crystal	case	theory	remark	result
CoSi2 ALD (thermal, substrate: Si-terminated CoSi2(111), pulse 1: Co(acetylacetonate)2, pulse 2: SiH3CH3)	doses: 10 Pa for 2 s then 100 Pa for 10 s, with 5 s purges, acac: acetylacetonate	a mean-field microkinetic model on optB88-vdW//rev-vdW-DF2 (worse than guessing on published processes)	this model missed its lab check; growth from the precursor alone may be false; the model has no sink for the precursor's carbon, so any that stays limits growth; saturation is unsure, as dense layers rebuild the surface; no growth of CoSi2, with solid SiO2 favoured; that may be false, as this functional puts deposition too far uphill	net areal density of Co atoms added per cycle at 100 °C 0.00 atoms/nm²; net areal density of Si atoms added per cycle at 100 °C 0.00 atoms/nm²; net areal density of Co atoms added per cycle at 200 °C 0.00 atoms/nm²; net areal density of Si atoms added per cycle at 200 °C 0.00 atoms/nm²; net areal density of Co atoms added per cycle at 300 °C 0.00 atoms/nm²; net areal density of Si atoms added per cycle at 300 °C 0.00 atoms/nm²
thermal ALD of CoSi on Co/Si-terminated CoSi(100) using Co2(CO)8 and then Si3H8	doses: 10 Pa for 2 s then 100 Pa for 10 s, with 5 s purges	a mean-field microkinetic model on optB88-vdW//rev-vdW-DF2 (worse than guessing on published processes)	this model missed its lab check; growth from the precursor alone may be false; the model has no sink for the precursor's carbon, so any that stays limits growth; self-limited growth, off the film's composition, with solid SiC favoured	net areal density of Co atoms added per cycle at 100 °C 1.3 atoms/nm²; net areal density of Si atoms added per cycle at 100 °C 2.6 atoms/nm²
cobalt thermal ALD on the Co(0001) surface by alternating Co(CO)3(NO) and HCHO pulses	doses: 10 Pa for 2 s then 100 Pa for 10 s, with 5 s purges	a mean-field microkinetic model on r2SCAN+rVV10//rev-vdW-DF2 (worse than guessing on published processes)	this model missed its lab check; the model has no sink for the precursor's carbon, so any that stays limits growth; saturation is unsure, as dense layers rebuild the surface; no growth of Co, with solid C favoured; that may be false, as this functional puts deposition too far uphill; a gap in growth may be false, as a full layer can jam in the model	net areal density of Co atoms added per cycle at 100 °C 0.00 atoms/nm²; net areal density of Co atoms added per cycle at 200 °C 0.00 atoms/nm²; net areal density of Co atoms added per cycle at 300 °C 0.00 atoms/nm²; net areal density of Co atoms added per cycle at 400 °C 0.00 atoms/nm²